First-principles data

* Ag2HgSe2 (#12): r²SCAN+rVV10 with the gap of HSE06, with independent particles film k at 248 nm 2.05, film RI at 248 nm 2.25